DFT results

Q: What does r2SCAN+rVV10 give for CuN3 (space group I41/amd)?
A: The computed bandgap is 1.08 eV.
Measurements on CuN3 (I41/a) find a band gap of 4.17 eV.

Q: What does r2SCAN+rVV10 give for TiRu2P3 (space group Pnma)?
A: The cell volume per atom is 14.2 Å³/atom.

Task: estimate the HSE06 result for TiTa2W2B4C3 (space group P-6m2).
Answer: B (HSE06) 344 GPa, shear modulus (HSE06) 280 GPa and E (HSE06) 660 GPa

Task: estimate the r2SCAN result for YRhWO6 (space group P21/c).
Answer: heat of formation -2.43 eV/atom

Q: What does r2SCAN+U+rVV10 give for tetragonal TiPb3O4 (space group I4/mcm)?
A: The ρ is 9.31 g/cm^3, the formation energy ΔEcp relative to the most competing phases is 117 meV atom⁻¹ and the N(EF) is 0.10 per eV per atom.

Q: What does r2SCAN give for rhombohedral Y3N (space group R-3)?
A: The cell volume per atom is 24.4 Å³/atom.

Q: What does r2SCAN+rVV10 give for monoclinic SiSO4 (space group C2)?
A: The heat of formation is -2.03 eV/atom.

Task: estimate the r2SCAN result for monoclinic Pb2Os5Na3 (space group P2/m).
Answer: ρ 10.88 g/cm^3, formation energy ΔEcp relative to the most competing phases 100 meV atom⁻¹, cohesive energy of the solid 4.98 eV/atom and N(EF) 0.53 per eV per atom

Task: estimate the r2SCAN result for BaNi2Fe2N4 (space group Cmmm).
Answer: ρ 4.89 g/cm^3, formation energy ΔEcp relative to the most competing phases 233 meV atom⁻¹, cohesive energy of the solid 4.54 eV/atom and N(EF) 0.33 per eV per atom

Q: What does HSE06 give for orthorhombic BiAuKCs (space group Ama2)?
A: The computed smallest direct gap is 1.55 eV and the computed Eg (with SOC) is 1.28 eV.

Q: What does r2SCAN give for triclinic MoInO (space group P-1)?
A: The computed bandgap is 0.00 eV.

Task: estimate the HSE06 result for cubic Cs3OI (space group Pm-3m).
Answer: computed bandgap 1.56 eV

Q: What does HSE06 give for hexagonal CeBaN2 (space group P63/mmc)?
A: The magnetic moment is 0.00 μ_B/atom.

Q: What does r2SCAN give for orthorhombic OsW (space group Pmma)?
A: The magnetic moment is 0.00 μ_B/atom.

Q: What does r2SCAN+rVV10 give for orthorhombic TlRb2CsAt4 (112) (space group Pmm2) (remark: perhaps lowered by a distortion)?
A: The surface formation energy is 0.19 J m-2.

Task: estimate the r2SCAN result for triclinic Bi4Sn2Cu2Sr (space group P1).
Answer: cell volume per atom 30.0 Å³/atom

Task: estimate the PET-MAD, harmonic, on a structure that the potential relaxed and DFT didn't result for orthorhombic MgAgLaSe3 (space group Pnma).
Answer: minimum optical mode frequency at Γ from a machine-learning force field (MLFF, imaginary modes negative) 28 cm-1, highest Γ-point phonon frequency without LO-TO splitting (machine-learning potential) 248 cm-1, lowest phonon frequency at cell-doubling wavevectors from a machine-learning potential (negative if imaginary) 16 cm-1, largest imaginary phonon frequency from a machine-learning potential (given as negative, 0 if none) 0 cm-1, maximum phonon frequency (machine-learning potential) 256 cm-1 and average vibrational frequency calculated with a machine-learned force field 126 cm-1

Task: estimate the r2SCAN+rVV10 result for monoclinic IrBi2O7 (space group Pc).
Answer: ρ 8.88 g/cm^3, formation energy ΔEcp relative to the most competing phases 58 meV atom⁻¹, cohesive energy of the solid 4.23 eV/atom and N(EF) 0.11 per eV per atom

Q: What does r2SCAN give for Rb5ZnGeBr3 (space group Pmma)?
A: The cell volume per atom is 41.5 Å³/atom.

Q: What does r2SCAN give for KNiO2 (space group C2/m)?
A: The ρ is 3.13 g/cm^3 and the cohesive energy of the solid is 4.14 eV/atom.

Q: What does HSE06 give for rhombohedral bismuth orthoborate (BiBO3) (space group R-3c)?
A: The computed smallest direct gap is 4.44 eV.

Task: estimate the r2SCAN result for orthorhombic BiAgTlF6 (space group Cmmm).
Answer: compression modulus 77 GPa

Task: estimate the r2SCAN result for orthorhombic CoTa4C2 (space group Cmcm).
Answer: cell volume per atom 13.2 Å³/atom

Q: What does r2SCAN give for RbLiC2 (space group P4/nmm)?
A: The ρ is 2.62 g/cm^3, the formation energy ΔEcp relative to the most competing phases is 121 meV atom⁻¹ and the cohesive energy of the solid is 4.33 eV/atom.